formula, system, theory, shortest centre–ligand Pt–C bond distance [Å], largest Pt–C separation between centre and ligand [Å], d(Pt–N) [Å], ∠C–Pt–C [deg], narrowest C–Pt–N angle [deg], θ_max(C–Pt–N) [deg]
gaseous Pt(CO)2(py)⁺, "doublet, cation of: dicarbonyl(pyridine)platinum", ωB97X-D3(BJ), 1.929, 1.989, 2.090, 99, 98, 163